DFT-HSE06 predicts that the (110) surface of WMn2Si (Fm-3m) (4.1 Å film) has a calculated E_gap of 0.00 eV. HISS predicts that the (101) surface of Nb3B2 (P4/mbm) (7.2 Å film) has a calculated E_gap of 0.00 eV. Measurements on bulk Nb3B2 (P4/mbm) find a band gap of 0 eV (metallic, no gap). DFT-HSE06 predicts that Rb2Li2Zn2TeS3 (C2) has a calculated E_gap of 3.02 eV. HISS gives heterogenite-3R (HCoO₂) a calculated E_gap of 5.17 eV. HISS predicts that Na3Ce2C4O12F (P63/mmc) has a calculated E_gap of 5.99 eV. EV93 predicts that ordered Cs₀.₅K₀.₅PbBr₃ (Amm2, No. 38) has a calculated E_gap of 3.30 eV. DFT-HSE06 gives the Mg-Ir-Ag-In compound MgIrAgIn (F-43m, No. 216) a calculated E_gap of 0.00 eV. HSE03+SOC predicts that the (11-20) ZnCd₂S₂Te surface (P3m1, No. 156) (4.1 Å film) has a calculated E_gap of 2.88 eV. r²SCAN+SOC predicts that a (0 0 1) slab of Cs₂CaF₄ (cesium calcium fluoride) (I4/mmm, No. 139) (14.7 Å film) (remark: doubtful) has a calculated E_gap of 6.12 eV. HISS+SOC predicts that a two-dimensional crystal of Ge₃S₂I₂ (C2/m, No. 12) (2 layers) has a calculated E_gap of 1.79 eV. optPBE-vdW predicts that a (001)-oriented film of Y₃AlSe₂ (yttrium aluminum selenide) (about 13 Å thick (on the ordered crystal's own axes), with Lu for the outermost Y) has a calculated E_gap of 0.00 eV. HSE12s+SOC gives the (100) surface of TaNbMo2 (Cmm2) (9.5 Å film) a calculated E_gap of 0.00 eV.